DFT results

| compound | space group | system | theory | remark | result |
|---|---|---|---|---|---|
| wurtzite AlN | P6₃mc | boron interstitial, charge +1, no free-carrier scattering, averaged over directions | HSE06 (partly with r2SCAN force constants) + T-matrix and Boltzmann transport | the same calculation in r2SCAN missed its lab check on dopants that give free carriers; the defect's scattering is probably a little low | threshold defect concentration (10% decrease in lattice thermal conductivity κ_lat, 300 K) 5.1e+18 cm⁻³; threshold defect concentration (50% decrease in lattice thermal conductivity κ_lat, 300 K) 8.4e+19 cm⁻³ |
| zinc-blende GeSi | - | phosphorus atom occupying a silicon lattice site, ordered model, charge +1, no free-carrier scattering | HSE06 (partly with r2SCAN force constants) + T-matrix and Boltzmann transport | the same calculation in r2SCAN missed its lab check on dopants that give free carriers; the real, disordered material conducts heat much less well | threshold defect concentration (10% decrease in lattice thermal conductivity κ_lat, 300 K) 1.1e+20 cm⁻³ |
| diamond cubic Si | Fd-3m | substitutional gold atom, charge +1, no free-carrier scattering | PBEsol (partly with r2SCAN force constants) + T-matrix and Boltzmann transport | the same calculation in r2SCAN missed its lab check on dopants that give free carriers; rough, as its electronic state depends on the k-points; the force constants are rough; sensitive to a small gap between the defect's levels | threshold defect concentration (10% decrease in lattice thermal conductivity κ_lat, 300 K) 3.5e+17 cm⁻³; threshold defect concentration (50% decrease in lattice thermal conductivity κ_lat, 300 K) 1.1e+19 cm⁻³ |
| periclase (MgO) | - | niobium atom occupying a magnesium lattice site, neutral, 3 unpaired electrons | PBEsol (partly with r2SCAN force constants) + T-matrix and Boltzmann transport | the same calculation in r2SCAN missed its lab check; leaves out scattering by the defect's spin or reorientation | threshold defect concentration (10% decrease in lattice thermal conductivity κ_lat, 300 K) 2.4e+19 cm⁻³; threshold defect concentration (50% decrease in lattice thermal conductivity κ_lat, 300 K) 4.1e+20 cm⁻³ |
| hexagonal GaN | - | ruthenium atom occupying a gallium lattice site, charge +1, no free-carrier scattering, averaged over directions | r2SCAN + T-matrix and Boltzmann transport | this method missed its lab check on dopants that give free carriers; the defect's scattering is probably a little low | threshold defect concentration (10% decrease in lattice thermal conductivity κ_lat, 300 K) 1e+19 cm⁻³; threshold defect concentration (50% decrease in lattice thermal conductivity κ_lat, 300 K) 1.7e+20 cm⁻³ |
| 4H-SiC | P63mc | vacancy on C's site, 4H polytype, hexagonal (h) C site, charge +2, no free-carrier scattering, averaged over directions | PBEsol (partly with r2SCAN force constants) + T-matrix and Boltzmann transport | the same calculation in r2SCAN missed its lab check on dopants that give free carriers; the defect's scattering is probably a little low; from a small supercell, whose images affect the defect strongly; a lower structure may have been missed; this charge state may not be the stable one | threshold defect concentration (10% decrease in lattice thermal conductivity κ_lat, 300 K) 2.4e+18 cm⁻³; threshold defect concentration (50% decrease in lattice thermal conductivity κ_lat, 300 K) 5.1e+19 cm⁻³ |
| zinc-blende GaAs | F-43m | Re on Ga's site, neutral | r2SCAN + T-matrix and Boltzmann transport | this method missed its lab check | threshold defect concentration (10% decrease in lattice thermal conductivity κ_lat, 300 K) 2.2e+19 cm⁻³; threshold defect concentration (50% decrease in lattice thermal conductivity κ_lat, 300 K) 2.9e+20 cm⁻³ |
| BN | F-43m | As on B's site, neutral | PBEsol (partly with r2SCAN force constants) + T-matrix and Boltzmann transport | the same calculation in r2SCAN missed its lab check; from a small supercell, whose images affect the defect strongly | threshold defect concentration (10% decrease in lattice thermal conductivity κ_lat, 300 K) 1.9e+18 cm⁻³; threshold defect concentration (50% decrease in lattice thermal conductivity κ_lat, 300 K) 3.3e+19 cm⁻³ |
| zinc-blende BP | F-43m | yttrium atom occupying a boron lattice site, neutral, Y relaxed off the site | HSE06 (partly with r2SCAN force constants) + T-matrix and Boltzmann transport | the same calculation in r2SCAN missed its lab check; may not be converged in the phonon mesh; from a small supercell, whose images affect the defect strongly | threshold defect concentration (10% decrease in lattice thermal conductivity κ_lat, 300 K) 1.2e+18 cm⁻³; threshold defect concentration (50% decrease in lattice thermal conductivity κ_lat, 300 K) 1.7e+19 cm⁻³ |
| wurtzite BeO | P6₃mc | beryllium monovacancy (V_Be), charge -2, no free-carrier scattering, averaged over directions | r2SCAN + T-matrix and Boltzmann transport | this method missed its lab check on dopants that give free carriers; the defect's scattering is probably a little low; a lower structure may have been missed; this charge state may not be the stable one | threshold defect concentration (10% decrease in lattice thermal conductivity κ_lat, 300 K) 8.3e+18 cm⁻³; threshold defect concentration (50% decrease in lattice thermal conductivity κ_lat, 300 K) 1e+20 cm⁻³ |
| m-HfO₂ | - | phosphorus atom occupying an oxygen lattice site, threefold O site, charge +5, P relaxed off the site, like an interstitial beside a vacancy, no free-carrier scattering, averaged over directions | HSE06 (partly with r2SCAN force constants) + T-matrix and Boltzmann transport | the same calculation in r2SCAN missed its lab check on dopants that give free carriers; the defect's scattering is probably a little low; the host's anharmonic force constants fit less well than usual | threshold defect concentration (10% decrease in lattice thermal conductivity κ_lat, 300 K) 1.8e+19 cm⁻³; threshold defect concentration (50% decrease in lattice thermal conductivity κ_lat, 300 K) 2.7e+20 cm⁻³ |
| wurtzite InN | - | tin atom occupying an indium lattice site, charge +1, no free-carrier scattering, averaged over directions | PBEsol (partly with r2SCAN force constants) + T-matrix and Boltzmann transport | the same calculation in r2SCAN missed its lab check on dopants that give free carriers; the defect's scattering is probably a little low; the host's gap nearly or wholly closes in this functional | threshold defect concentration (10% decrease in lattice thermal conductivity κ_lat, 300 K) 5.3e+19 cm⁻³; threshold defect concentration (50% decrease in lattice thermal conductivity κ_lat, 300 K) 8.9e+20 cm⁻³ |